| Formula | System | Method | Remark | Result |
|---|---|---|---|---|
| Si(nPr)(OMe)3 adsorbed on amorphous SiO2 with 4.1 Si-CH3 per nm² | not dissociated, surface concentration 0.69E14 cm-2 | r2SCAN+rVV10 | not checked against measurements; one small patch, and a learned potential made the glass | adsorption energy (negative if bound) -0.72 eV |
| the Σ13 (111) twist grain boundary in diamond-cubic Si | - | r²SCAN | from thin grains and few k-points, so it can be tenths of an eV off | highest occupied level relative to the bulk valence band maximum -0.12 eV; lowest empty level relative to the bulk conduction band minimum 0.15 eV |
| Ca-Si co-doped h-BN-like AlN (8.33% Ca, 8.33% Si of cation sites), constrained to be planar | -2% biaxial strain relative to the wurtzite phase's (0001) plane, one Al₄₀Ca₄Si₄N₄₈ SQS cell | HSE06 on r2SCAN+rVV10 geometries | not checked against measurements | energy relative to the wurtzite film 626.4 meV per formula unit |
| O adatom on Mo(110) precovered with 4.5 N(CH₃)₂ per nm² | cell cross-section 1.12 nm^2 | rev-vdW-DF2 | - | net Bader charge on the adsorbate -1.09 e; work function change on adsorption 0.03 eV; highest harmonic wavenumber of the adsorbate 512 cm-1 |